When Nb3Ni2AgAl15 (space group Cm) is calculated with SevenNet-0 (machine-learned potential), the bulk modulus K is 115 GPa.
When K2LiScBr6 (space group I4/m) is calculated with HSE, the ΔEf is -1.92 eV per atom.